Simulation summary

When the reaction Rh(MeCp)(chd)(g) + 6 (CH3)2NNH2(g) → Rh(s) + C6H6(g) + 6 CH3NCH2(g) + 6 HCN(g) + 21/2 H2(g) (chd: 1,3-cyclohexadiene) is calculated with r2SCAN+rVV10//rev-vdW-DF2 (remark: this method missed its lab check, putting depositions too far uphill), the electronic energy change of the reaction, ΔE is 12.54 eV, the free energy change of the reaction at 200 °C, 1 bar of each gas is -1.92 eV, the free energy change of the reaction at 300 °C, 1 bar of each gas is -4.30 eV and the free energy change of the reaction at 400 °C, 1 bar of each gas is -6.72 eV.

We ran optB88-vdW//rev-vdW-DF2 on the reaction Ru(cymene)(chd)(g) + 43 O3(g) → Ru(s) + 16 CO2(g) + 43 O2(g) + 11 H2O(g) (chd: 1,3-cyclohexadiene, cymene: p-cymene) (remark: this method missed its lab check, putting depositions too far uphill) and found that its electronic energy change of the reaction, ΔE is -147.08 eV, its free energy change of the reaction at 200 °C, 1 bar of each gas is -164.55 eV, its free energy change of the reaction at 300 °C, 1 bar of each gas is -168.33 eV and its free energy change of the reaction at 400 °C, 1 bar of each gas is -172.02 eV.

When the reaction Mo(CH2CHCHCH2)3(g) + 3 CH3CH(CH3)OH(g) → Mo(s) + 3 CH3C(CH3)O(g) + 6 C2H4(g) is calculated with RPBE//rev-vdW-DF2 (remark: this method missed its lab check, putting depositions too far uphill), the electronic energy change of the reaction, ΔE is 0.44 eV, the free energy change of the reaction at 200 °C, 1 bar of each gas is -4.40 eV, the free energy change of the reaction at 300 °C, 1 bar of each gas is -5.31 eV and the free energy change of the reaction at 400 °C, 1 bar of each gas is -6.21 eV.

When the reaction IrCp(CO)2(g) + 1/4 CH3OH(g) → Ir(s) + CpH(g) + 9/4 CO(g) is calculated with optB88-vdW//rev-vdW-DF2 (remark: this method missed its lab check, putting depositions too far uphill), the electronic energy change of the reaction, ΔE is 1.48 eV, the free energy change of the reaction at 200 °C, 1 bar of each gas is -0.05 eV, the free energy change of the reaction at 300 °C, 1 bar of each gas is -0.34 eV and the free energy change of the reaction at 400 °C, 1 bar of each gas is -0.62 eV.